- plasma-free ALD of Ru onto Ru(10-11) from (η6-C6H5C2H5)Ru(η4-1,3-C6H8), O2 and H2, dosed in that order, doses: 10 Pa for 2 s then 100 Pa for 10 s then 100 Pa for 10 s, with 5 s purges, PhEt: ethylbenzene, chd: 1,3-cyclohexadiene: a mean-field microkinetic model on r2SCAN+rVV10//rev-vdW-DF2 (worse than guessing on published processes) (remark: this model missed its lab check; the model has no sink for the precursor's carbon, so any that stays limits growth; saturation is unsure, as dense layers rebuild the surface; no growth of Ru; that may be false, as this functional puts deposition too far uphill) net Ru gain per ALD cycle at a substrate temperature of 100 °C 0.00 atoms/nm²